compound & case & method & remark & gallium-71 quadrupolar coupling C_Q [MHz] & electric field gradient asymmetry parameter \\
\hline
low-density amorphous InGaZnO$_{4}$ (4.75 g/cm³) & Ga atom (bonded to 4 O; 2.46 Å from the defect) at an O vacancy (charge 0; the missing O was bonded to 1 In and 2 Ga; nearest metals In at 1.6 Å, Ga at 1.6 Å, Ga at 2.5 Å, Ga at 3.3 Å and Ga at 3.6 Å) & r2SCAN & such values missed their lab check; a learned potential made the glass; includes a lasting rearrangement of the glass & 29.3 & 0.63 \\